Simulation summary

rev-vdW-DF2 gives an ordered monolayer of the alkyne C14H26 (Ge-H* + R-C≡CH → Ge-CH=CHR*, R = dodecyl) on hydrogen-terminated germanium (111) surface with a single hydrogen atom on every outermost germanium atom (Γ = 4.81 molecules nm⁻², 2/cell) (remark: this kind of calculation missed its lab check; such changes were mostly too negative) a change in work function on coating (the step in the vacuum level, with no band bending) of -1.09 eV.
PBE0-D3(BJ)/SMD//B3LYP-D4 with no outer waters predicts that the aqueous conversion of [VO(C2H3O2)(H2O)4]⁺ (distorted octahedral, doublet, ligand bound by 1 carboxyl O) to [VO(C2H3O2)(H2O)3]⁺ (square pyramidal, doublet, ligand bound by 1 carboxyl O) (balanced by liquid water; ligand, in any protonation state: acetate) (remark: not checked against measurements) has a standard Gibbs energy change at 25 °C of 4.0 kJ/mol.
r²SCAN with HSE06 band edges gives Pb-site Er in PbZrO₃ (Pbam) (4h Wyckoff site, 8 O neighbours, mean distance 2.73 Å) (remark: the carriers may be the host's own; this method missed its lab check) a highest stable charge of 1 e.
r²SCAN+rVV10 gives the ligand transfer F* + Sn(CH3)4 → CH3* + SnF(CH3)3, which hands CH3 to a top Si atom (originally bonded to 3 O and 1 F) on α-cristobalite SiO2(101) with 4.9 F per nm² (1.63 nm² cell) (remark: this method missed its lab check on barriers) an activation barrier (from the adsorbed state) of 1.77 eV, a transition-state energy (relative to the separated reactants) of 1.35 eV, a reverse barrier (from the adsorbed products) of 1.69 eV and an overall barrier (largest rise from any state to a later one, desorption included) of 1.77 eV.
r2SCAN predicts that a complex of Ta on the Hf site and Ba on the Hf site (Ta_Hf–Ba_Hf) in monoclinic hafnia (M_tot = 0 μ_B at q = +1, M_tot = 1 μ_B at q = 0) (remark: one charge is never the lowest (negative U); this method missed its lab check) has a transition level above valence band (+1/0) of 0.51 eV and a transition level below conduction band (+1/0) of 4.07 eV.
HSE06 ΔSCF on r²SCAN+rVV10 geometries predicts that a Si atom (bonded to 3 H, and to O of the surface) of intact adsorbed SiH3Cl on clean (0001)-oriented α-Al2O3 surface (θ = 0.73 nm⁻²) (remark: not checked against measurements; partly dissociated, with a bond stretched by over 18%; at best metastable, as a reacted form is lower; a bond of the surface opens) has a core-level Si 2p3/2 binding-energy shift (relative to Si bonded to 3 H and Cl in gaseous SiH3Cl) of -0.46 eV.
r²SCAN on r²SCAN+rVV10 geometries predicts that intact adsorbed TiCl4 on bare GaN(10-10) (coverage 1.01 per nm²) (remark: partly dissociated, with a bond stretched by over 18%) has a shift of the vacuum level by the adsorbate (relative to the adsorbate-free surface) of 0.53 eV.
harmonic transition-state theory on r²SCAN+rVV10//rev-vdW-DF2 predicts that hydrogen loss from adsorbed SiHCH3 (SiHCH3* → SiCH3* + H*) on the Mo/Si-terminated (110) slab of tetragonal MoSi2 (remark: the same calculation in rev-vdW-DF2 missed its lab check on barriers; no saddle was found on the path) has a log10 of the forward rate constant in s⁻¹ (200 °C) of 12.5, a log10 of the forward rate constant in s⁻¹ (300 °C) of 12.9, a log10 of the forward rate constant in s⁻¹ (400 °C) of 13.1 and a log10 of the backward rate constant in s⁻¹ (300 °C, per site at unit coverages) of 13.1.
PBEsol ΔSCF on r²SCAN+rVV10 geometries gives a Cl atom (bonded to Al, and to Ga of the surface) of intact adsorbed AlMe2Cl on clean GaAs(110) surface (θ = 0.74 nm⁻²) (remark: not checked against measurements) a core-level Cl 2p3/2 binding-energy shift (relative to Cl bonded to Al in gaseous AlMe2Cl) of -1.37 eV.
HSE06 predicts that a Ge vacancy with added 3 H near the interface of pseudomorphic Si0.5Ge0.5 on Si(001) (3.5 Å into the Si0.5Ge0.5 from interface 1) (remark: one site in one model; shallow levels aren't counted) has a stable charge with the Fermi level at the VBM of Si0.5Ge0.5 of 0.00 e and a stable charge with the Fermi level at the CBM of Si0.5Ge0.5 of -1 e.
r²SCAN+rVV10//rev-vdW-DF2 predicts that the reaction Ir(C2H4)2(acac)* → Ir(C2H4)2* + acac* on Ir(111) precovered with 6.2 CH3 per nm² (1.61 nm² cell, acac: acetylacetonate) (remark: the same calculation in rev-vdW-DF2 missed its lab check on clean surfaces' barriers; it binds differently on the clean surface) has an energy of the transition state less that on the clean surface, both relative to the gas of 2.62 eV.
r²SCAN+rVV10//rev-vdW-DF2 gives the reaction HI* → H* + I* on Rh(111) precovered with 1.9 (MeCp) per nm² (periodic surface cell of 1.57 square nanometres) (remark: the same calculation in rev-vdW-DF2 missed its lab check on clean surfaces' barriers; any barrier to entering the layer is left out; the saddle is mainly another motion than the bond's breaking; the slab's lower magnetic state isn't used) an energy of the transition state relative to the gas-phase reactant of -0.77 eV.